Calculated properties

Si$_2$H$_6$ on the bare aluminum (111) surface, undissociated, 0.91 molecules/nm² | r2SCAN+rVV10 (remark: this method missed its lab check) | ΔE$_{ads}$ (negative means binding): -0.29 eV
IrAl in Pm$\bar{3}$m, cubic, vacancy-assisted Nb migration, on the Ir sublattice, in a pair with one Ir vacancy | PBEsol on r2SCAN geometries (remark: the same calculation in r2SCAN missed its lab check; an upper bound) | extrinsic diffusion activation energy (fixed vacancy concentration): 4.83 eV
InP, In-vacancy-assisted migration of In-site Fe, path: the lowest for long-range travel, charge -3 | HSE06 | activation energy for migration: 1.62 eV
a single Pt adatom at a B step (with a triangular microfacet) of Co(0001) | RPBE (remark: the same calculation in r2SCAN+rVV10 missed its lab check on barriers; the adatom is metastable, as it's lower once it enters or rearranges the surface) | hopping activation energy on the upper side of the step, on the terrace: 0.119 eV | hopping activation energy along the base of the step: 0.480 eV | step-descent barrier by hopping, from the upper step edge: 0.539 eV | additional step-edge barrier for hopping down, taken as descent saddle energy minus terrace saddle energy: 0.325 eV | step-edge exchange barrier for downward transport, referenced to the adatom at the upper edge: 0.118 eV | ΔE$_{ES}$ for the exchange mechanism, E$_{TS}$(descent) − E$_{TS}$(terrace): -0.095 eV